H-terminated diamond(111) with a single H on every uppermost C atom, etch step (*C)2CH2 → the surface without it + CH2(g) (CH2 leaving; once the site has reacted with 1 H2), simulation cell of 0.88 nm²; HSE06-D3(BJ)//r2SCAN+rVV10 (remark: r2SCAN+rVV10 missed its lab check on desorption; the path was followed in a higher electronic state); desorption energy E$_{des}$ of the volatile product: 0.16 eV
Ge(111):H (1 H per top Ge), etch step (*Ge)3GeH + Br(g) → (*Ge)3Ge• + HBr(g) (Br• taking H), simulation cell of 1.25 nm²; r2SCAN+rVV10 (remark: not checked against measurements); desorption energy E$_{des}$ of the volatile product: 0.27 eV
fluorinated monoclinic ZrO2(-111), with 18.0 F per nm², etch step *ZrF4 + *O + HF(g) + HF(g) → *ZrF4-F + *O-H + HF(g) (HF splitting its H-F bond over ZrF4 and O, with a second HF as the proton's relay), at a site with one Zr that starts bonded to O at 1.97, O at 1.99, O at 2.24, F at 2.02, F at 2.07, F at 2.16 and F at 2.36 Å, 1.33 nm² cell; r2SCAN+rVV10 (remark: not checked against measurements; a better way to the gas may need less; the surface is metastable, as it has a lower form); desorption energy E$_{des}$ of the volatile product: 0.56 eV
amorphous SiO$_2$ with 4.1 OH groups per square nanometer, reaction O-H* + O-Mn(EtCp)* → (O)2Mn* + EtCpH (later ligand exchange; following O-H* + Mn(EtCp)2 → O-Mn(EtCp)* + EtCpH; the grafted Mn is bonded to one O and one OH of the surface), A = 1.45 nm² per surface cell; RPBE//r2SCAN+rVV10 (remark: not checked against measurements; one patch of a glass that a learned potential made; the reference surface isn't in its lowest form); energy of desorption of the gaseous product: 0.07 eV
hydroxyl-covered α-phase Al$_2$O$_3$(0001), terminal OH 5.1 nm⁻², bridging OH 5.1 nm⁻², etch step *Al + *OH + HBr(g) → *Al-Br + H2O(g) (HBr turning OH into H2O), simulation cell of 1.37 nm²; RPBE//r2SCAN+rVV10 (remark: not checked against measurements; a better way to the gas may need less; other bonds change too); desorption energy E$_{des}$ of the volatile product: 0.30 eV